Simulation summary

## Bi2Sr6O11 (P1, no. 1)
r2SCAN meta-GGA results
E_hull: 0.0 meV atom⁻¹
cohesive energy per atom: 4.83 eV per atom
mass density: 6.00 g cm⁻³
spin-orbit-corrected formation energy per atom: -2.330 eV per atom

## In(SeO3)F (P21/m)
r2SCAN meta-GGA results
E_hull: 10 meV atom⁻¹
cohesive energy per atom: 3.94 eV per atom
mass density: 4.80 g cm⁻³